## MgPt4Ni2Pd2 [Imm2]
HSE06 hybrid DFT results
remark: doubtful
energy relative to the composition-weighted average of MgPt4Pd4 and MgPt4Ni4 in their I4/mmm forms: -49.32 meV/atom